Within PBEsol, Mg2HgPb [Fm-3m, cubic] is found to have a ΔEf of -0.19 eV/atom.
Within LDA, IrSiGe [Pmn21, orthorhombic] is found to have a wavenumber of the lowest-lying optical phonon at the Brillouin zone centre (negative if imaginary) of 58.96 cm⁻¹.